Computed values

evGW0@r²SCAN gives the yttrium tantalum oxide Y3TaO7 in Cmcm (shear strain of +2.25% between the [001] and [100] directions) a calculated Eg (direct) of 5.898 eV.
MVS gives RbPbP in P63mc a calculated Eg (direct) of 1.141 eV.